Computed values

B7P4AsSb2 (space group Cm), neutral B vacancy (site 7 of 7), 42-atom cell, from the pure elements by DFT-r2SCAN → formation enthalpy 1.97 eV
ordered Ga₀.₂₅Al₀.₇₅Sb (space group No. 25), V_Al⁰ (site 1 of 2), supercell size: 32 atoms, reference: pure elements by r²SCAN+D3(BJ) → formation enthalpy 3.03 eV
Ca4AuAgN2 (space group Pm), neutral Ag vacancy, 32-atom cell, from the pure elements by DFT-r2SCAN (remark: doubtful) → formation enthalpy 0.22 eV
CoNi₂Cu₅ (space group No. 6), V_Ni⁰ (next to 1 Co, 7 Cu and 4 Ni), supercell size: 32 atoms, reference: pure elements by r²SCAN+rVV10 (remark: doubtful: it includes the strain energy of another functional's geometry) → formation enthalpy 1.43 eV
Ga₇P₂As₂Sb₃ (space group No. 8), Ga_Sb⁰ (site 2 of 3), supercell size: 28 atoms, reference: pure elements by SCAN+rVV10 (remark: doubtful: it includes the strain energy of another functional's geometry) → formation enthalpy 1.00 eV
FeMnAl₂ (space group No. 123), Fe_Mn⁰, supercell size: 32 atoms, reference: pure elements by DFT-r2SCAN (remark: doubtful: the cells may be in different spin or electronic states, so their differences needn't come from the stated change) → formation enthalpy -1.44 eV
LaPdZnGe₂ (space group No. 119), La_Pd⁰, supercell size: 25 atoms, reference: pure elements by MACE-MPA-0 (machine-learned potential) → formation enthalpy 2.41 eV
Ti5C4O (space group R-3m), neutral C vacancy (site 2 of 2), 40-atom cell, from the pure elements by DFT-PBEsol → formation enthalpy 0.73 eV